Simulation summary

LAK on r²SCAN geometries predicts that Zn2SnO4 (P4122) containing 7.7×10²⁰ cm⁻³ substitutional H on O sites (1.56% site fraction) (neutral dopants in a periodic supercell, site with 3 Zn and 1 Sn neighbours, lattice fixed at the undoped host's r2SCAN values, site symmetry 1, without spin-orbit coupling) (remark: the same calculation in HSE06 missed its lab check) has an optical effective mass of the electrons of 0.474 m_e and a unscreened plasma energy of 1.50 eV.
r²SCAN+rVV10 on rev-vdW-DF2 geometries gives an ordered monolayer of the carboxylic acid C11H5F17O2 (R-COOH → RCOO* + H*, R = 1H,1H,2H,2H-perfluorodecyl, H* on a surface anion) on bare rutile GeO2(110) (2.24 molecules per nm², 2 per cell) (remark: this kind of calculation missed its lab check; sensitive to the slab's thickness; such changes were mostly too negative) a change in work function on coating (the step in the vacuum level, with no band bending) of -1.87 eV.